First-principles data

crystal	system	theory	remark	result
the reaction Ni(CH2CHCH2)(Cp)* → Ni(CH2CHCH2)* + (Cp)* on Al/Ni-terminated NiAl(110) precovered with 2.1 CH3CH(CH2)CH3 per nm²	0.94 nm² cell	harmonic transition-state theory on RPBE//rev-vdW-DF2	DFT didn't follow the whole path; may be too fast, as any rise to the separated fragments isn't counted; the reactant is unbound in this method, so this means little	log₁₀ of the forward rate constant kf (s⁻¹) at 200 °C -1.4; log₁₀ of the forward rate constant kf (s⁻¹) at 300 °C 1.0; log₁₀ of the forward rate constant kf (s⁻¹) at 400 °C 2.8
CHNH* → CH* + NH* on D0₂₃ ZrAl₃(110) (Al-terminated)	-	harmonic transition-state theory on rev-vdW-DF2	this method missed its lab check on barriers	log₁₀ of the forward rate constant kf (s⁻¹) at 200 °C 6.0; log₁₀ of the forward rate constant kf (s⁻¹) at 300 °C 7.3; log₁₀ of the forward rate constant kf (s⁻¹) at 400 °C 8.2; log10 of the reverse rate constant in s⁻¹ at 300 °C, per site at unit coverages -2.3
surface reaction O₃_ads → O₂_ads + O_ads on Rh(211) with 7.5 × 10¹⁴ cm⁻² of preadsorbed O	slab area 1.07 × 10⁻¹⁴ cm² per cell	harmonic transition-state theory on RPBE//rev-vdW-DF2	a stray imaginary mode, so a lower structure may lie near; an adsorbed state may be short-lived; it may split as it lands; the layer rearranges into a higher form than its reference, and a lower one may exist; no saddle, as the path falls straight to the products	log₁₀ of the forward rate constant kf (s⁻¹) at 200 °C 11.7; log₁₀ of the forward rate constant kf (s⁻¹) at 300 °C 11.8; log₁₀ of the forward rate constant kf (s⁻¹) at 400 °C 11.9
dissociation of adsorbed SiHCl₂ into SiHCl* and Cl* on Si-terminated t-MoSi₂(112) (tetragonal)	-	harmonic transition-state theory on RPBE//rev-vdW-DF2	no saddle, as the path falls straight to the products	log₁₀ of the forward rate constant kf (s⁻¹) at 200 °C 6.9; log₁₀ of the forward rate constant kf (s⁻¹) at 300 °C 7.8; log₁₀ of the forward rate constant kf (s⁻¹) at 400 °C 8.4; log10 of the reverse rate constant in s⁻¹ at 300 °C, per site at unit coverages 5.6
reaction Ru(dmpd)2* + H* → Ru(dmpd)* + Hdmpd* on Ru(0001) precovered with 10.1 H per nm²	1.59 nm² cell, Hdmpd: 2,4-dimethyl-1,3-pentadiene, dmpd: 2,4-dimethylpentadienyl	harmonic transition-state theory on RPBE//rev-vdW-DF2	the barrier may be far too high, as the path may not begin at the reactant's lowest pose; the layer rearranges into a higher form than its reference, and a lower one may exist; the search may have missed a lower arrangement of the layer; the path may rise further; a lower path may have been missed; only an estimate, as no saddle converged; may be too fast, as any rise to the separated fragments isn't counted	log10 of the forward rate constant in site⁻¹ s⁻¹ at 200 °C and unit coverages -4.6; log10 of the forward rate constant in site⁻¹ s⁻¹ at 300 °C and unit coverages -1.7; log10 of the forward rate constant in site⁻¹ s⁻¹ at 400 °C and unit coverages 0.4
reaction Zr(N(CH3)2)3(Cp)* + H* → Zr(N(CH3)2)2(Cp)* + HN(CH3)2* on Si-terminated ZrSi2(021) (axes c < a < b)	-	harmonic transition-state theory on RPBE//rev-vdW-DF2	the saddle is only one stage's, and another may be higher; DFT didn't follow the whole path	log10 of the forward rate constant in site⁻¹ s⁻¹ at 200 °C and unit coverages -7.0; log10 of the forward rate constant in site⁻¹ s⁻¹ at 300 °C and unit coverages -3.8; log10 of the forward rate constant in site⁻¹ s⁻¹ at 400 °C and unit coverages -1.5; log10 of the reverse rate constant in s⁻¹ at 300 °C, per site at unit coverages -2.3
SiH₂Cl₂* dissociation to SiHCl₂* + H* over Si-precovered, Si-terminated NiSi₂(111) (15.6 adatoms/nm²)	slab area 1.15 × 10⁻¹⁴ cm² per cell	harmonic transition-state theory on RPBE//rev-vdW-DF2	the reactant is unbound in this method, so this means little	log₁₀ of the forward rate constant kf (s⁻¹) at 200 °C 2.8; log₁₀ of the forward rate constant kf (s⁻¹) at 300 °C 4.5; log₁₀ of the forward rate constant kf (s⁻¹) at 400 °C 5.6
reaction WO₂Cl₂* + H* → WO₂Cl* + HCl* on Si-terminated tetragonal WSi₂(112) precovered with 7.2 H per nm²	slab area 1.24 × 10⁻¹⁴ cm² per cell	harmonic transition-state theory on r²SCAN+rVV10//rev-vdW-DF2	the same calculation in rev-vdW-DF2 missed its lab check on clean surfaces' barriers; the layer rearranges into a higher form than its reference, and a lower one may exist; may be too fast, as any rise to the separated fragments isn't counted	log10 of the forward rate constant in site⁻¹ s⁻¹ at 200 °C and unit coverages -4.9; log10 of the forward rate constant in site⁻¹ s⁻¹ at 300 °C and unit coverages -1.7; log10 of the forward rate constant in site⁻¹ s⁻¹ at 400 °C and unit coverages 0.6
MoOBr(a) → MoBr(a) + O(a) on the Si-terminated (110) face of Mo₅Si₃	-	harmonic transition-state theory on optB88-vdW//rev-vdW-DF2	the same calculation in rev-vdW-DF2 missed its lab check on barriers; the saddle has no imaginary mode on a rigid slab	log₁₀ of the forward rate constant kf (s⁻¹) at 200 °C 9.4; log₁₀ of the forward rate constant kf (s⁻¹) at 300 °C 10.1; log₁₀ of the forward rate constant kf (s⁻¹) at 400 °C 10.5; log10 of the reverse rate constant in s⁻¹ at 300 °C, per site at unit coverages 9.4
Pt–F bond scission of PtF* to Pt* + F* over Pt(111)	-	harmonic transition-state theory on rev-vdW-DF2	this method missed its lab check on barriers	log₁₀ of the forward rate constant kf (s⁻¹) at 200 °C 0.8; log₁₀ of the forward rate constant kf (s⁻¹) at 300 °C 2.8; log₁₀ of the forward rate constant kf (s⁻¹) at 400 °C 4.2; log10 of the reverse rate constant in s⁻¹ at 300 °C, per site at unit coverages 11.0
CF₂C(O)O* dissociation to CFC(O)O* + F* at the (100) surface of iridium	-	harmonic transition-state theory on RPBE//rev-vdW-DF2	-	log₁₀ of the forward rate constant kf (s⁻¹) at 200 °C 10.1; log₁₀ of the forward rate constant kf (s⁻¹) at 300 °C 10.7; log₁₀ of the forward rate constant kf (s⁻¹) at 400 °C 11.2; log10 of the reverse rate constant in s⁻¹ at 300 °C, per site at unit coverages 4.1
AlClF* dissociation to AlCl* + F* on the RuAl(110) surface exposing both Al and Ru	-	harmonic transition-state theory on RPBE//rev-vdW-DF2	-	log₁₀ of the forward rate constant kf (s⁻¹) at 200 °C 6.4; log₁₀ of the forward rate constant kf (s⁻¹) at 300 °C 7.5; log₁₀ of the forward rate constant kf (s⁻¹) at 400 °C 8.3; log10 of the reverse rate constant in s⁻¹ at 300 °C, per site at unit coverages 12.7